DFT results

- pair of neutral Ni and Kr atoms in vacuum, energies in the center-of-mass system, classical scattering by the repulsive branch of the lowest state identified: scalar-relativistic LDA (remark: not checked against measurements) diffusion cross-section Q⁽¹⁾ at E = 100 eV 3.64 Å², diffusion cross-section Q⁽¹⁾ at E = 300 eV 2.33 Å², diffusion cross-section Q⁽¹⁾ at E = 1000 eV 1.32 Å², diffusion cross-section Q⁽¹⁾ at E = 3000 eV 0.676 Å²